Formula & Symmetry & System & Method & Remark & Result \\
\hline
D022 NbPd3 & I4/mmm & - & r²SCAN with spin–orbit coupling & not checked against measurements & a-axis Drude plasma energy squared 23.8 eV²; (ħω_p,c)² 13.0 eV² \\
titanium aluminide & P4/mmm & migration of the H interstitial & r²SCAN+rVV10 on rescaled r²SCAN geometries & not checked against measurements; run without spin, though r2SCAN would give the crystal moments & 3D migration energy barrier Em without zero-point correction 0.87 eV; Em for 3D diffusion (incl. r2SCAN ZPE) 0.88 eV \\
amorphous multicomponent oxide with In, Ga and Zn cations in a mole ratio of 4:1:1 & - & In atom (neighbours O at 2.06, 2.10, 2.12, 2.21 and 2.21 Å; nearest metal Ga at 3.12 Å; 2.29 Å from the defect) at an O vacancy (charge +2; the missing O was bonded to 2 In and 2 Ga; nearest metals Ga at 2.2 Å, In at 2.3 Å, In at 2.5 Å, Ga at 2.8 Å and Zn at 3.3 Å) & r²SCAN ΔSCF & not checked against measurements; a learned potential made the glass; includes a lasting rearrangement of the glass; without the cell's charged background, about 0.2 eV higher per unit of positive charge & In 3d binding energy relative to the average for indium in the defect-free film 0.04 eV \\
dissociation step CCC(ad) → C2(ad) + C(ad) on δ-Ni₂Si(100) with nickel termination (unit cell with b < a < c) & - & - & rev-vdW-DF2 & the surface itself rearranges & C–C distance at the transition state (breaking bond) 2.04 Å; rigid-slab imaginary frequency at the first-order saddle point, given as a positive number 114 cm^-1; net Bader charge of the adsorbate at the transition state -2.07 e; ΔZPE‡ (forward) -0.05 eV \\
intact In–O bond near the amorphous HfO₂/amorphous In₃GaZn₂O₈ interface & - & 2.3 Å into the amorphous In3GaZn2O8 from interface 1, total charge 0, reaction: In-O + H2 → In-H + H-O & RPBE & one path at one site in one model; the bonds that change differ from those named; not checked against measurements & formation energy of the initial state from the neutral site and gas-phase H₂ 0.92 eV; relative energy of the transition state (zero: separated neutral site and H₂ gas molecule) 2.05 eV; final-state energy relative to the isolated neutral site and gas-phase H₂ 1.46 eV \\
the gas-phase dissociative electron attachment e⁻ + SeHMe → SeH⁻ + CH3 & - & - & B2GP-PLYP-D3(BJ)//ωB97X-D3(BJ) & not checked against measurements & 0 K thermochemical limit for the reaction 0.51 eV \\
clean Co(0001) surface & - & reaction HfCp(OMe)3 → C8H13HfO3* + H* (by C-H scission; HfCp(OMe)3 = (cyclopentadienyl)trimethoxohafnium), 0.84 nm² supercell & r²SCAN+rVV10 & crowded by its periodic images & C–H separation at the saddle point for the bond that breaks 1.60 Å; lower bound for the imaginary normal-mode frequency of the first-order saddle point 829 cm^-1; ΔE_ZPE of the transition state with respect to the isolated reactants -0.17 eV \\
Ru(PhEt)(chd) adsorbed on Ru(10-11) & - & PhEt: ethylbenzene, chd: 1,3-cyclohexadiene & detailed balance with unit sticking on r²SCAN+rVV10//rev-vdW-DF2 & the same calculation in rev-vdW-DF2 missed its lab check on binding energies & log10(k_des/s⁻¹) at 200 °C -9.0; log10(k_des/s⁻¹) at 300 °C -4.3; log10(k_des/s⁻¹) at 400 °C -1.0 \\
gaseous MoMeCl3 & - & name: trichloro(methyl)molybdenum & ωB97M-V//ωB97X-D3(BJ) & - & weight of Mo-centered 4d orbitals in the vertical-ionization hole orbital 68 %; weight of Cl-centered 3p orbitals in the vertical-ionization hole orbital 26 %; r_rms of the orbital vacated on vertical ionisation 1.6 Å \\
[In(C₃H₂O₄)(H₂O)₄]⁺(aq) + C₃H₂O₄²⁻(aq) ⇌ [In(C₃H₂O₄)₂(H₂O)₂]⁻(aq) + 2 H₂O & - & ligand, in any protonation state: malonate & r²SCAN-D4/SMD//B3LYP-D4 with 12 explicit outer waters & the same calculation in ωB97M-V/SMD missed its lab check; the method's mean absolute error on like measurements is 1.9 log units & log10 of the stability constant at 25 °C 5.7 \\
elementary step Al(CH₃CH(CH₂)CH₃)I* → I* + Al(CH₃CH(CH₂)CH₃)* on the Al/Sc termination of Al₃Sc(111) & - & - & r²SCAN+rVV10//rev-vdW-DF2 & this method puts whole depositions too far uphill & ΔE of reaction with adsorbates at infinite separation -0.13 eV \\
unsupported slab model of β-Ga₂O₃(001) built from 6 cation layers of the C2/m crystal & - & indexed with a = 12.2 Å, b = 3.0 Å, c = 5.8 Å, (2×1) slab, each surface with 1 adsorbed NH₃ per 37 Å² & r²SCAN+rVV10 & not checked against measurements & surface energy per unit area (mean of both faces, relative to the crystal and free NH3 at 0 K) 0.86 J/m²; energy relative to the bulk β (C2/m) phase and free NH3 at 0 K 167.6 meV per cation; ΔE per adsorbed NH₃ with respect to the clean film (negative when adsorption is favored) -2.336 eV \\
LaAl₂Ge₂ & P3̄m1 & after r2SCAN structural relaxation & GGA-PBEsol & - & a-axis ρ₀λ figure of merit in the constant-mean-free-path approximation 13.3 ×10⁻¹⁶ Ω m²; ρλ along the c axis at constant λ 58.1 ×10⁻¹⁶ Ω m²; ρλ product (constant mean free path, from the direction-averaged conductivity) 17.9 ×10⁻¹⁶ Ω m² \\
amorphous Si3N4 with 4.3 NH2 and 4.3 NH per nm² & - & RuO4 adsorbed on a full inhibitor layer of methanesulfonic acid (bound by MeSO3H + NH2* → CH3SO3* + NH3; 3.4 per nm²), 1.16 nm² cell & HSE06-D3(BJ)//r²SCAN+rVV10 & not checked against measurements; one patch of a glass that a learned potential made; the slab has a lower form & E_ads of the molecule (negative = bound) -0.60 eV \\
a-HfO₂ with an OH site density of 6.7 sites/nm² & - & reaction O-H* + Hf(MeCp)2Me2 → O-Hf(MeCp)Me2* + MeCpH (Hf(MeCp)2Me2 = dimethylbis(methylcyclopentadienyl)hafnium) at a full inhibitor layer of bis(dimethylamino)dimethylsilane (bound by SiMe2(NMe2)2 + H* → SiC4H12N* + C2H7N; 1.7 per nm²), at a gas pressure of 10 Pa, in a 1.19 nm² simulation cell & transition-state theory on HSE06-D3(BJ)//r²SCAN+rVV10 & not checked against measurements; a higher saddle may lie on the way; a surface atom is drawn up, over an unknown barrier; an unconfirmed saddle; crowded by its periodic images; one patch of a glass that a learned potential made; with estimated vibrations & log10 of the net turnover frequency in s⁻¹ at 150 °C, neglecting competing reactions -33.6; log10 of the net turnover frequency in s⁻¹ at 250 °C, neglecting competing reactions -27.7; log10 of the net turnover frequency in s⁻¹ at 350 °C, neglecting competing reactions -23.6 \\
ferroelectric lithium niobate & - & Ni interstitial defect & r²SCAN with HSE06 band edges & a lower state may be missing; less sure for a partly filled d or f shell; the host's gap is unsure & (+4/+2) charge transition level above the VBM 1.94 eV; (+4/+2) charge transition level below the CBM 3.09 eV \\
gas-phase electron-impact dissociative ionization e + Co(CO)₂(NO)(NH₃) → Co(CO)₂(NO)⁺ + NH₃ + 2e & - & - & B2GP-PLYP-D3(BJ)//ωB97X-D3(BJ) & not checked against measurements & 0 K thermochemical limit for the reaction 8.34 eV \\
oxygen vacancy complexed with 2 H in the vicinity of the interface of amorphous Al₂O₃ with bixbyite-type In₂O₃(001) & - & 0.0 Å inside the bixbyite In₂O₃ layer, measured from interface 1 & HISS & one site in one model; the passivant doesn't stay bonded at the defect; a nearby site is lower; a lower state of another sort isn't counted; its depth differs with its charge; not checked against measurements & binding energy (positive if bound) relative to 2 free H atoms (Fermi level at the VBM of bixbyite In2O3) 10.01 eV; binding energy (positive if bound) relative to 2 free H atoms (Fermi level at mid-gap of bixbyite In2O3) 6.46 eV \\
sandwich of non-crystalline ZrO₂ between TiN(001) slabs (oxygen content raised by 5.2 atoms per nm²) & - & Zr atom (bonded to 7 O at 2.05 to 2.29 Å; 3.6 Å into the amorphous ZrO2 from the electrode's outer plane) in a stack & LAK ΔSCF on r²SCAN geometries & atoms' shifts narrowly missed their lab check; one small model of the interface; the shift's zero is unsure by a few tenths of an eV & Zr 3d peak shift toward higher binding energy from the average position in a-ZrO₂ at 3 to 5.5 Å from the metal surface -0.23 eV \\
α-alumina & R3̄c & complex formed by a missing O atom and a substitutional F impurity at the O site, lowest formation energy configuration for each q & r²SCAN & not checked against measurements & lowest eigenvalue of the elastic dipole tensor in charge state +1, with the Fermi level at the VBM (positive for lattice expansion) -4.4 eV; median eigenvalue of Pij for q = +1 and EF = Ev (positive = lattice expansion) 0.0 eV; maximum principal elastic dipole, charge +1, EF − E_VBM = 0 (positive for expansion) 6.9 eV \\
amorphous indium zinc oxide with an atomic In:Zn ratio of 1:1 & - & O atom (bonded to 2 In and 2 Zn at 1.94 to 2.18 Å) (the lower in coupling of 2 such), sample 2, generated by quenching, no defect introduced & HSE06 on r²SCAN geometries & such values missed their lab check; a learned potential made the glass & ¹⁷O quadrupolar coupling constant C_Q -4.31 MHz \\
gas-phase dissociative electron attachment e⁻ + GeMe(NMe2) → GeMe⁻ + NMe2 & - & - & B2GP-PLYP-D3(BJ)//ωB97X-D3(BJ) & not checked against measurements & 0 K thermochemical limit for the reaction 2.61 eV \\
amorphous indium gallium oxide with an atomic In:Ga ratio of 1:1 & - & O atom (bonded to 4 In; 3.28 Å from the defect) at an O vacancy (charge 0; the missing O was bonded to 3 In; nearest metals In at 1.8 Å, In at 2.0 Å, In at 2.0 Å, Ga at 3.2 Å and In at 3.6 Å) & r²SCAN & such values missed their lab check; a learned potential made the glass & ¹⁷O quadrupolar coupling constant C_Q 1.64 MHz; EFG asymmetry parameter η 0.39 \\
the first transition state in the aqueous cleavage of the Si-N bond of Si(NH2)-NH at a corner of the cage Si4(NH)6, whose other corners bear H (a cluster model of silicon nitride) by OH⁻ & - & 3 further explicit waters, etchant at 1 mol/L, associative path; at this point: Si-O forms & ωB97M-V/SMD//B3LYP-D4 & - & Wiberg bond index (WBI) for the Si-N bond to the departing group 0.66; IAO partial charge of the central Si 1.68 e; intrinsic atomic orbital (IAO) charge of the departing nitrogen -1.15 e; forming-bond Si–O Wiberg index 0.17 \\